First-principles data

## Bi3SbSe3 (space group P21/m)
r2SCAN+rVV10 results
formation energy per atom: -0.24 eV per atom

## Sc10NiZn3 (space group P63/mmc)
DFT (r2SCAN) results
formation energy per atom: -0.28 eV per atom

## monoclinic Pd₃PtCu₆ (space group P2₁/m)
DFT (r2SCAN) results
formation energy per atom: -0.12 eV per atom

## Zr3Rh4 (space group R-3)
DFT (r2SCAN) results
formation energy per atom: -0.88 eV per atom

## trigonal TlInHfBr₆ (space group P3̄1c)
r2SCAN+rVV10 results
formation energy per atom: -1.24 eV per atom

## cubic CsRuBr₆ (space group F4̄3m)
r2SCAN+rVV10 results
formation energy per atom: -0.74 eV per atom

## beta-LiZnPO₄·H₂O
DFT (r2SCAN) results
formation energy per atom: -1.94 eV per atom

## monoclinic RbNaOsCl₆ (space group C2)
r2SCAN+rVV10 results
formation energy per atom: -1.35 eV per atom

## Fe3PdAs8 (space group P2/m)
DFT (r2SCAN) results
formation energy per atom: -0.18 eV per atom

## orthorhombic zirconium(IV) oxide (space group Pbca)
DFT (r2SCAN) results
formation energy per atom: -3.68 eV per atom
experiment: ZrO2 (monoclinic, P21/c): formation enthalpy -262.3 kcal/mol (298 K)

## monoclinic MgAg₄Au (space group C2/m)
DFT (r2SCAN) results
formation energy per atom: -0.14 eV per atom

## VNiPt (space group Pmmn)
DFT (r2SCAN) results
formation energy per atom: -0.42 eV per atom

## hexagonal Y₄ZnN₃ (space group P6₃/mmc)
DFT (r2SCAN) results
formation energy per atom: -1.47 eV per atom

## orthorhombic HfCoB₄ (space group Pbam)
DFT (r2SCAN) results
formation energy per atom: -0.61 eV per atom

## C10H20Cl3NbO2 (space group P-1)
r2SCAN+rVV10 results
formation energy per atom: -0.38 eV per atom

## orthorhombic Y₂Mg₃In₄ (space group Cmce)
DFT (r2SCAN) results
formation energy per atom: -0.36 eV per atom

## tetragonal Cu₄Zn₅ (space group I4/mmm)
DFT (r2SCAN) results
formation energy per atom: -0.07 eV per atom

## orthorhombic Dy₂CuGe₆ (space group Amm2)
DFT (r2SCAN) results
formation energy per atom: -0.45 eV per atom

## tetragonal TiPd₂Cu (space group I4/mmm)
DFT (r2SCAN) results
formation energy per atom: -0.53 eV per atom

## monoclinic Ba₂Ca₃Au₂ (space group C2/m)
DFT (r2SCAN) results
formation energy per atom: -0.51 eV per atom

## Na2SrZnBi2 (space group Pmc21)
r2SCAN+rVV10 results
formation energy per atom: -0.61 eV per atom

## Ca3Ru2Ga9 (space group Immm)
DFT (r2SCAN) results
formation energy per atom: -0.47 eV per atom

## tetragonal Ca₅Ag₂Sb (space group I4/mcm)
DFT (r2SCAN) results
formation energy per atom: -0.54 eV per atom

## TiNi2Pt9 (space group P4/mmm)
DFT (r2SCAN) results
formation energy per atom: -0.37 eV per atom